Simulation summary

r²SCAN predicts that Au on the Pt site (next to 6 Mg and 3 Sc) in PtScMg (P31m) (1 in 18) has a near-Fermi-level density of states (DOS, window half-width ≈ 0.4 eV) of 0.718 states/eV per atom.

HSE06 gives Au on the Cu site (site 4 of 4) in AlCu2Ag2 (P3m1) (25% Au) a near-Fermi-level density of states (DOS, window half-width ≈ 0.4 eV) of 0.234 states/eV per atom.

MACE-MPA-0 (machine-learned potential) gives NiCu3Sr4Ge2Si2 (Fmm2) a volume per atom of 22.5 Å3/atom.

r2SCAN+SOC predicts that the PtHfSr (100) surface (P4/nmm) (4.7 Å film) has a near-Fermi-level density of states (DOS, window half-width ≈ 0.2 eV) of 0.659 states/eV per atom.

MS0 gives a (010) film of Cu2SnS3 (about 11 Å thick (on the ordered crystal's own axes)) a valence band maximum below the vacuum level of 4.75 eV.

PBEsol gives the neutral F vacancy in VF3 (Pm-3m) (32-atom cell, F-rich) an E_form of 5.24 eV.

MS0 predicts that Pt2YB2C (I4/mmm) (remark: doubtful: it includes the strain energy of another functional's geometry) has an E_form of -0.68 eV atom⁻¹.

HSE06 predicts that the Bi2NbCaO8 (100) surface (Cmmm) (10.4 Å film) has a near-Fermi-level density of states (DOS, window half-width ≈ 0.2 eV) of 0.081 states/eV per atom.

r2SCAN+rVV10 predicts that Al5PtCo2Ru2 (P4mm) has a near-Fermi-level density of states (DOS, window half-width ≈ 0.4 eV) of 0.411 states/eV per atom, a DOS spin polarization near EF of 2.63 % and a maximum local spin moment of 0.644 μB.

HSE06 predicts that H on the O site in delafossite AlCuO2 (R-3m) (1 in 14) (remark: doubtful: a hybrid seldom loses a moment, so this one has probably kept a false state from its start) has a calculated maximum bandgap in the neighbourhood of the Fermi energy of 2.828 eV, a calculated ε(lowest unoccupied) − ε(highest occupied) of 0.000 eV, a M_tot per cell of 0.000 μB and a maximum local spin moment of 0.000 μB.

LDA predicts that PbCa10Sb5 (Amm2) (middle pair) (remark: doubtful: the average over energy may be far from the value at the Fermi level itself, and can even change the other way) has a near-Fermi-level density of states (DOS, window half-width ≈ 0.4 eV) of 0.292 states/eV per atom.

HSE06 gives the (110) surface of YGe3 (Cmcm) (3.9 Å film) (remark: doubtful: it includes the strain energy of another functional's geometry) a surface energy γ of 0.98 J/m2.

HSE06 gives S on the P site (site 3 of 4) in AlGa2P2As (P3m1) (1 in 12) (remark: doubtful: it includes the strain energy of another functional's geometry) a substitution energy E_sub of 0.95 eV.

r²SCAN gives the (100) surface of YPt2Cu (I4/mmm) (8.2 Å film) an E_vac − EF of 3.69 eV.

PET-MAD-S 1.6 (machine-learned potential) gives ordered CdS0.2Se0.8 (C2/m) an E_form of -0.68 eV atom⁻¹.

Stillinger-Weber (force field) gives ordered CdSe0.125Te0.875 (Pmm2) a volume per atom of 33.1 Å3/atom.

LDA+U predicts that CuSiO3 (Pmma) (remark: not the ground state) has a maximum local spin moment of 0.677 μB.

HSE06 gives CeCs2Br6 (P-3m1) a calculated bandgap of 2.71 eV.

PBEsol predicts that a (10-10) surface slab of Au5Ta (about 13 Å thick ({11-20} on the underlying hexagonal axes), with Cu for the outermost Au) has a mean nearest-neighbour distance of 2.614 Å, an out-of-plane distance between the outermost atoms of 10.75 Å and a minimum distance d_min from a substitution site to any atom in the rest of the slab of 2.485 Å.

HSE06 predicts that CrSr2BaF8 (P-1) has a lattice constant a of 4.238 Å, a lattice parameter b of 5.831 Å, a cell length c of 8.240 Å, a crystallographic density Dx of 4.247 g/cm3, a mean nearest-neighbour distance of 2.251 Å and a shortest nearest-neighbor distance of 1.968 Å.

HISS gives the NbTl2CsTe4 (100) surface (I-42m) (12.3 Å film) an electron affinity of 3.77 eV.

r²SCAN predicts that ordered In0.25Al0.125Ga0.625P0.75Sb0.25 (Cm) has a crystallographic density Dx of 4.525 g/cm3, a mean nearest-neighbour distance of 2.429 Å, a lattice constant a of 27.68 Å, a lattice parameter b of 4.048 Å, a cell length c of 7.002 Å and a cell angle beta (conventional cell) of 104.6 deg.

PBEsol gives Mg on the Bi site (site 1 of 2) in rhombohedral BiBaO3 (1 in 6) a substitution energy E_sub of -2.49 eV.

r²SCAN gives the neutral Ga vacancy in Ga2Fe6B (P31m) (27-atom cell) a near-Fermi-level density of states (DOS, window half-width ≈ 0.4 eV) of 0.441 states/eV per atom, a DOS spin polarization near EF of -45.18 % and a maximum local spin moment of 2.865 μB.

vdW-DF-C09 gives Fe12Zr (Immm) a near-Fermi-level density of states (DOS, window half-width ≈ 0.4 eV) of 1.110 states/eV per atom, a DOS spin polarization near EF of -1.92 % and a maximum local spin moment of 2.483 μB.

MACE-MPA-0+D3(BJ) (machine-learned potential) predicts that InGeTe3 (R-3) has a C44 of 13.28 GPa and a Poisson's ratio (Hill) of 0.291.

HSE06 predicts that TaScCa2O6 (Fm-3m) has a calculated bandgap of 4.76 eV.

r²SCAN gives the Co2CaB2N (100) surface (I4/mmm) (5.1 Å film) a magnetic moment per atom of 0.35 μB/atom.

r2SCAN+SOC gives Hf2Cu2GeSiSb2 (P-4m2) a near-Fermi-level density of states (DOS, window half-width ≈ 0.4 eV) of 0.217 states/eV per atom.

PBEsol gives a (110) film of Fe2PtAu (about 8 Å thick, with Cu for the outermost Au) a near-Fermi-level density of states (DOS, window half-width ≈ 0.2 eV) of 0.894 states/eV per atom, a DOS spin polarization near EF of -55.41 % and a maximum local spin moment of 2.996 μB.

r²SCAN predicts that the neutral Cr vacancy in Ru4CrTi3 (P4/mmm) (32-atom cell) has a near-Fermi-level density of states (DOS, window half-width ≈ 0.4 eV) of 0.488 states/eV per atom, a DOS spin polarization near EF of 37.77 % and a maximum local spin moment of 2.427 μB.

r2SCAN+D3(BJ)-ATM gives Ge on the P site in Ag2HPS4 (P1) (1 in 4) a substitution energy E_sub of 0.63 eV.